Simulation summary

With HSE06, we obtain for Hf on Si's site near the interface of SiO2 on Si3N4 (1.3 Å into the amorphous SiO2 from interface 2, at a site bonded to 1 N + 3 O) (remark: one site in one model) a net spin moment of the cell at charge 0 of 0.00 μ_B, a nearest-neighbour distance of the Hf atom (Hf–O), q = 0 of 1.914 Å and an IAO-based partial atomic charge on Hf at total charge 0 of 1.59 e.
With RPBE on rescaled r2SCAN geometries, we obtain for N interstitial migration in hexagonal hafnium diboride (space group P6/mmm) (remark: not checked against measurements; a lower path may have been missed) a migration barrier for 3D diffusion without ZPE correction of 1.39 eV and a migration energy E$_m$ for three-dimensional diffusion including r2SCAN ZPE of 1.37 eV.